According to PBE+D3(BJ), a sheet of Zn2NCl in R3m (3 layers) has an average nearest-neighbor distance ⟨d_NN⟩ of 2.055 Å, a thickness d from the bottommost to the topmost atom of 16.44 Å and an avg. interlayer spacing of 6.473 Å.

At the PBE level, a neutral Pt interstitial in CdPtF6 in R-3 (32-atom cell) shows a maximum host-atom displacement of 1.580 Å.

At the PET-OMAD-S (machine-learned potential) level, a (11-20)-oriented GaAlN2 surface in No. 156 (9.4 Å thick layer) shows an E_surf of 2.08 J/m^2.

At the optB88-vdW level, a Sb-on-S substitution in Pb2SSe in No. 129 (1 out of 8) (remark: doubtful) shows a net μ_spin per cell of 0.254 μB and a highest spin magnetic moment among all atomic sites of 0.044 μB.

According to PBE, calcium nitride fluoride in No. 166 has a calculated energy band gap of 2.00 eV.

At the PW91 level, a thin (11-20)-oriented layer of magnesium telluride (thickness ≈ 9 Å, S substituted for the outermost Te) shows a VBM depth below vacuum of 5.98 eV.

According to rev-vdW-DF2, a Ga-on-Si substitution (next to 2 Al, 2 Si and 8 Ti) in Ti4AlSi3 in No. 139 (1 out of 12) has a density of states within about 0.4 eV of the Fermi energy of 0.624 states/eV per atom.

According to PET-OMat-S (machine-learned potential), CdHgZn3S5 in No. 160 (remark: without LO-TO splitting) has a top zone-centre optical mode of 324 cm^-1.